| compound | symmetry | case | method | remark | result |
|---|---|---|---|---|---|
| Y2IrRh | P4/mmm | neutral Ir vacancy, 32-atom cell | PBEsol+DMFT | - | max. long-lived d moment (PM state) 0.081 μ_B; max. instantaneous d moment 1.182 μ_B |
| TiRhCo4 | F-43m | Mg substituting for Ti, 1 in 4 | PBEsol+DMFT | - | max. long-lived d moment (PM state) 0.733 μ_B; max. instantaneous d moment 1.607 μ_B |
| rhombohedral LaVO<sub>3</sub> | R-3c | - | PBEsol+DMFT | not the ground state | max. long-lived d moment (PM state) 1.897 μ_B; max. instantaneous d moment 2.127 μ_B |
| SrCo2GeP | I4mm | - | PBEsol+DMFT | - | max. long-lived d moment (PM state) 0.121 μ_B; max. instantaneous d moment 1.390 μ_B; mass enhancement factor 1.239 |
| rhombohedral MgNi<sub>2</sub>AsO<sub>6</sub> | R3 | point defect V<sub>Ni</sub><sup>0</sup> (site 2 of 2), supercell of 40 atoms | PBEsol+DMFT | - | max. long-lived d moment (PM state) 1.793 μ_B; max. instantaneous d moment 1.867 μ_B |
| cubic VCrFeSi | F-43m | (110) slab, thickness t = 4.0 Å | PBEsol+DMFT | - | max. long-lived d moment (PM state) 1.998 μ_B; max. instantaneous d moment 2.753 μ_B |
| CuAu-type NbIr | - | - | PBEsol+DMFT | - | max. long-lived d moment (PM state) 0.094 μ_B; max. instantaneous d moment 1.714 μ_B |
| tavorite LiNiSO<sub>4</sub>F | - | - | PBEsol+DMFT | - | max. long-lived d moment (PM state) 1.899 μ_B; max. instantaneous d moment 1.926 μ_B |
| beta-Ni<sub>2</sub>P<sub>2</sub>O<sub>7</sub> | - | (110) slab, thickness t = 5.0 Å | PBEsol+DMFT | not the ground state | max. long-lived d moment (PM state) 1.913 μ_B; max. instantaneous d moment 1.936 μ_B |
| Zr2IrCo | R-3m | - | PBEsol+DMFT | - | max. long-lived d moment (PM state) 0.821 μ_B; max. instantaneous d moment 1.552 μ_B |
| VMnFeCo | F-43m | neutral Co vacancy, 32-atom cell | PBEsol+DMFT | - | max. long-lived d moment (PM state) 2.336 μ_B; max. instantaneous d moment 2.937 μ_B |
| hexagonal Fe<sub>3</sub>Si | P6<sub>3</sub>/mmc | - | PBEsol+DMFT | - | max. long-lived d moment (PM state) 0.973 μ_B; max. instantaneous d moment 1.955 μ_B; mass enhancement factor 2.455 |
| tetragonal MnSi<sub>2</sub> | I4/mmm | (001) slab, thickness t = 3.7 Å | PBEsol+DMFT | - | max. long-lived d moment (PM state) 2.122 μ_B; max. instantaneous d moment 2.643 μ_B |
| rhombohedral SrNiAl<sub>2</sub> | R3m | - | PBEsol+DMFT | - | max. long-lived d moment (PM state) 0.037 μ_B; max. instantaneous d moment 0.931 μ_B; mass enhancement factor 1.071 |
| monoclinic CoS<sub>2</sub>Cl<sub>2</sub> | C2/m | (001) slab, thickness t = 7.0 Å | PBEsol+DMFT | - | max. long-lived d moment (PM state) 0.300 μ_B; max. instantaneous d moment 1.366 μ_B |
| hexagonal Y<sub>6</sub>NiSn<sub>2</sub> | P-62m | - | PBEsol+DMFT | - | max. long-lived d moment (PM state) 0.053 μ_B; max. instantaneous d moment 1.039 μ_B |
| orthorhombic IrRh<sub>2</sub>CoO<sub>8</sub> | Cmmm | - | PBEsol+DMFT | - | max. long-lived d moment (PM state) 0.195 μ_B; max. instantaneous d moment 1.256 μ_B |
| HfCoNiGa | F-43m | (110) surface, 6.3 Å film | PBEsol+DMFT | - | max. long-lived d moment (PM state) 0.391 μ_B; max. instantaneous d moment 1.491 μ_B; mass enhancement factor 1.471 |
| triclinic Ti<sub>6</sub>Cr<sub>2</sub>C<sub>3</sub>N<sub>5</sub> | P1 | point defect O<sub>N</sub> (site 4 of 5), 1 out of 10 | PBEsol+DMFT | - | max. long-lived d moment (PM state) 1.696 μ_B; max. instantaneous d moment 2.377 μ_B |
| tetragonal Sc<sub>2</sub>Pt<sub>9</sub>Ni | P4/mmm | - | PBEsol+DMFT | - | max. long-lived d moment (PM state) 0.446 μ_B; max. instantaneous d moment 1.044 μ_B |
| rhombohedral Ta<sub>5</sub>Mo<sub>2</sub> | R-3m | (0001) slab, thickness t = 6.5 Å | PBEsol+DMFT | - | max. long-lived d moment (PM state) 0.048 μ_B; max. instantaneous d moment 1.750 μ_B; mass enhancement factor 1.016 |
| cubic MgRuIrGe | F-43m | - | PBEsol+DMFT | - | max. long-lived d moment (PM state) 0.070 μ_B; max. instantaneous d moment 1.365 μ_B; mass enhancement factor 1.100 |
| Ni3Si | P63/mmc | - | PBEsol+DMFT | - | max. long-lived d moment (PM state) 0.068 μ_B; max. instantaneous d moment 0.996 μ_B |
| MoVSe4 | Pmma | Bi substituting for Se (next to 1 Mo and 2 V), 1 in 16 | PBEsol+DMFT | - | max. long-lived d moment (PM state) 0.787 μ_B; max. instantaneous d moment 1.992 μ_B |
| MgCrF6 | P312 | neutral Cr interstitial, 24-atom cell | PBEsol+DMFT | - | max. long-lived d moment (PM state) 2.940 μ_B; max. instantaneous d moment 3.019 μ_B |
| LaNi2SnP | P4/nmm | - | PBEsol+DMFT | - | max. long-lived d moment (PM state) 0.108 μ_B; max. instantaneous d moment 1.003 μ_B; mass enhancement factor 1.274 |
| rhombohedral LaFe<sub>2</sub>Si | R-3m | (11-20) slab, thickness t = 6.1 Å | PBEsol+DMFT | - | max. long-lived d moment (PM state) 1.847 μ_B; max. instantaneous d moment 2.348 μ_B; mass enhancement factor 3.618 |
| CrN2 | P63/mmc | - | PBEsol+DMFT | - | max. long-lived d moment (PM state) 0.000 μ_B; max. instantaneous d moment 1.823 μ_B |
| BaCaMnTe3 | Cmcm | - | PBEsol+DMFT | not the ground state | max. long-lived d moment (PM state) 4.783 μ_B; max. instantaneous d moment 4.806 μ_B |
| stannite Cu<sub>2</sub>HgGeS<sub>4</sub> | - | vanadium on the Hg site, 1 out of 5 | PBEsol+DMFT | - | max. long-lived d moment (PM state) 2.901 μ_B; max. instantaneous d moment 3.065 μ_B |
| IrCo | Pnma | (010) surface, 8.4 Å film | PBEsol+DMFT | - | max. long-lived d moment (PM state) 0.928 μ_B; max. instantaneous d moment 1.702 μ_B; mass enhancement factor 1.911 |
| monoclinic MgRuGa<sub>2</sub> | P2<sub>1</sub>/c | (010) slab, thickness t = 7.4 Å | PBEsol+DMFT | - | max. long-lived d moment (PM state) 0.119 μ_B; max. instantaneous d moment 1.410 μ_B |